Computed values

formula  space group  case  theory  remark  result  measured
rhombohedral ordered Mg0.25Hg0.5Zn0.25S (11-20)  No. 160  film 4.0 angstroms in thickness  AM05  doubtful: it includes the strain energy of another functional's geometry  surface energy 0.29 J/m²  -
cubic Ca2RhPd  No. 225  neutral H interstitial, 32-site supercell, all Δμ = 0 relative to the elemental phases  GGA-PBEsol  -  formation energy -0.83 eV  -
trigonal FeCo4 (0001)  No. 164  film 20.2 angstroms in thickness  GGA-PBEsol  -  work function 5.12 eV  -
rhombohedral Ta2W3  No. 166  neutral W vacancy defect (next to 6 Ta and 2 W), Ta-rich case, periodic cell with 35 atoms  r²SCAN  -  formation energy 3.30 eV  -
L12 MnNi3  Pm-3m  -  GGA-PBEsol  -  magnetic moment 1.13 μB per atom  saturation moment per atom 1.1 μB (Cu3Au type, 0 K, ordered state)
hexagonal Sc3FeGa3Sn2 (10-10)  No. 189  film 18.0 angstroms in thickness  r²SCAN  -  mean distance to the nearest neighbour 2.599 Å; distance between the film's outermost nuclei 16.51 Å; shortest distance between two atoms 2.419 Å  -
tetragonal SrAuCuGe2 (100)  No. 119  film 8.7 angstroms in thickness  PET-OMat-S (machine-learned potential)  -  surface energy 0.75 J/m²  -
GaAl6PAs6  R3m  neutral As vacancy (site 2 of 6), 42-atom cell  MS1  doubtful  calculated widest gap near the Fermi level 0.811 eV  -
ordered NiSe0.5S1.5  -  P on the Se site in a sheet, 1 out of 6  HSE  -  work function 5.66 eV  -
Zr2FeIn  P4/mmm  (110) surface, 6.7 Å film  MACE-MPA-0 (machine-learned potential)  -  surface energy 1.39 J/m²  -
monoclinic SrGe2I5Br  No. 8  -  rev-vdW-DF2  -  energy of mixing from SrGe2Br6 and SrGe2I6 in the C2/m structure 15.76 meV/atom  -
monoclinic AuSnSbTe3 (010)  No. 11  film 6.4 angstroms in thickness  HSE  -  calculated smallest direct gap 0.964 eV  -